DFT results

rhombohedral tristrontium aluminate (R3c), neutral vacancy on the O sublattice (VO)
functional: DFT-r2SCAN
vacancy-induced Δμ_tot: 0.00 Bohr magnetons

hexagonal Hf₃SrN₄ (P6₃/mmc), neutral vacancy on the N sublattice (VN)
functional: DFT-r2SCAN
vacancy-induced Δμ_tot: 0.00 Bohr magnetons

AgAuTe4 (P2/c), neutral Ag vacancy
functional: r2SCAN+rVV10
vacancy-induced Δμ_tot: 0.00 Bohr magnetons

NiAs-type PtSn (P63/mmc), neutral Sn vacancy
functional: DFT-r2SCAN
vacancy-induced Δμ_tot: 0.00 Bohr magnetons

InSbTe4 (C2/m), neutral Te vacancy
functional: r2SCAN+rVV10
vacancy-induced Δμ_tot: 0.00 Bohr magnetons

tetragonal SnHgAg₂Se₄ (I-4), neutral vacancy on the Ag sublattice (VAg)
functional: r2SCAN+rVV10
vacancy-induced Δμ_tot: 0.00 Bohr magnetons

AgBiW2O8 (C2/m), neutral O vacancy
functional: DFT-r2SCAN
vacancy-induced Δμ_tot: 0.00 Bohr magnetons

triclinic Nb₂Cu₃O₈ (P-1), neutral vacancy on the O sublattice (VO)
functional: r2SCAN+rVV10
vacancy-induced Δμ_tot: 2 Bohr magnetons

CdIn4P4S (R3m), neutral S vacancy
functional: r2SCAN+rVV10
vacancy-induced Δμ_tot: 0.00 Bohr magnetons

PbSnS2 (Pmc21), neutral S vacancy
functional: HSE06+D3
vacancy-induced Δμ_tot: 0.00 Bohr magnetons

monoclinic Nb₄Zr (C2/m), neutral vacancy on the Nb sublattice (VNb)
functional: DFT-r2SCAN
vacancy-induced Δμ_tot: 0.00 Bohr magnetons

pyrochlore Y2Ti2O7 (Fd-3m), neutral O vacancy
functional: DFT-r2SCAN
vacancy-induced Δμ_tot: 0.00 Bohr magnetons

orthorhombic Pt₃CoSc₄ (Pmmm), neutral vacancy on the Co sublattice (VCo)
functional: DFT-r2SCAN
vacancy-induced Δμ_tot: 2.06 Bohr magnetons

orthorhombic BiBa₃As₄ (Immm), neutral vacancy on the Bi sublattice (VBi)
functional: r2SCAN+rVV10
vacancy-induced Δμ_tot: 0.00 Bohr magnetons

orthorhombic Ti₂ZrN₄ (Cmcm), neutral vacancy on the N sublattice (VN)
functional: DFT-r2SCAN
vacancy-induced Δμ_tot: 0.00 Bohr magnetons

tetragonal In₃AgAs₂S₂ (P-4m2), neutral vacancy on the S sublattice (VS)
functional: HSE06+D3
vacancy-induced Δμ_tot: 0.00 Bohr magnetons

orthorhombic Al₉Pd₂La₃ (Immm), neutral vacancy on the Pd sublattice (VPd)
functional: DFT-r2SCAN
vacancy-induced Δμ_tot: 0.00 Bohr magnetons

ScZr6N8 (Fm-3m), neutral N vacancy
functional: DFT-r2SCAN
vacancy-induced Δμ_tot: 0.00 Bohr magnetons

chalcopyrite zinc silicon diphosphide (I-42d), neutral vacancy on the Zn sublattice (VZn)
functional: DFT-r2SCAN
vacancy-induced Δμ_tot: 1.76 Bohr magnetons

trigonal Pt₂Ir (P-3m1), neutral vacancy on the Pt sublattice (VPt)
functional: DFT-r2SCAN
vacancy-induced Δμ_tot: 0.00 Bohr magnetons

orthorhombic GaGd₃O₆ (Cmc2₁), neutral vacancy on the Ga sublattice (VGa)
functional: DFT-r2SCAN
vacancy-induced Δμ_tot: 1 Bohr magnetons

half-Heusler NiTbSb (F-43m), neutral vacancy on the Ni sublattice (VNi)
functional: DFT-r2SCAN
remark: 4f moments left out
vacancy-induced Δμ_tot: 0.00 Bohr magnetons

trigonal ordered Ga₀.₅Al₀.₅N (P3m1), neutral vacancy on the N sublattice (VN)
functional: DFT-r2SCAN
vacancy-induced Δμ_tot: 1 Bohr magnetons

Heusler InAg₂Y, neutral vacancy on the Y sublattice (VY)
functional: DFT-r2SCAN
vacancy-induced Δμ_tot: 0.00 Bohr magnetons

Gd4Mo4O11 (Pbam), neutral Mo vacancy
functional: r2SCAN+U
vacancy-induced Δμ_tot: 4 Bohr magnetons

CaAuIn (Pnma), neutral Au vacancy
functional: DFT-r2SCAN
vacancy-induced Δμ_tot: 0.00 Bohr magnetons

orthorhombic PtSc₄Te (Pnma), neutral vacancy on the Pt sublattice (VPt)
functional: DFT-r2SCAN
vacancy-induced Δμ_tot: 0.00 Bohr magnetons

βII-dilithium manganese silicate, neutral vacancy on the O sublattice (VO)
functional: r2SCAN+U
vacancy-induced Δμ_tot: 0.00 Bohr magnetons

kesterite SnBeCu₂Se₄, neutral vacancy on the Se sublattice (VSe)
functional: DFT-r2SCAN
vacancy-induced Δμ_tot: 0.00 Bohr magnetons

orthorhombic AuSrBaGe₃ (Fmmm), neutral vacancy on the Au sublattice (VAu)
functional: DFT-r2SCAN
vacancy-induced Δμ_tot: 0.00 Bohr magnetons

orthorhombic manganese(III) orthophosphate (Pnma), neutral vacancy on the Mn sublattice (VMn)
functional: r2SCAN+U
vacancy-induced Δμ_tot: -7 Bohr magnetons

rhombohedral MgAg₆F₁₂ (R-3), neutral vacancy on the Ag sublattice (VAg)
functional: r2SCAN+rVV10
vacancy-induced Δμ_tot: 1 Bohr magnetons